Simulation summary

- substitutional Sb on Si sites at the WSi2(110)/TiN(111) interface (tetragonal WSi2, N-terminated TiN), solute occupying the most compressed Si site, one per 0.71 nm², surface cells matched 4:9, rotated by 0.2°, TiN strained 1.2% and 0.4%: DFT (r2SCAN) (remark: not checked against measurements; an idealized interface, with no sites tried inside the TiN) segregation energy from a substitutional site in bulk WSi2 (negative if bound) 0.74 eV
- P substituting for Si at the tetragonal WSi2(110)/Ta-terminated WC-type TaN(0001) coincidence interface, substitution at the most open Si site, coverage one solute per 0.71 nm², 4 and 9 surface cells matched, relative rotation 0.2°, TaN strained 3.1% and 2.3%: DFT (r2SCAN) (remark: not checked against measurements; an idealized interface, with no sites tried inside the TaN) segregation energy from a substitutional site in bulk WSi2 (negative if bound) 0.06 eV